Formula, Case, Method, Remark, ΔBE(Br 3d5/2) vs. Br bonded to H in HBr(g) [eV]
"(NH₂ + H)/Si(100)-(2×1) (one pair per dimer, all NH₂ on one side of the row)", "Br atom (no bond to the surface; accepting 2 H bonds from N) of reacted HBr (split into Br (with no bond to the surface) and H (on N)), 0.85 nm⁻² coverage", PBEsol ΔSCF on r²SCAN+rVV10 geometries, not checked against measurements; other products may be lower, -5.77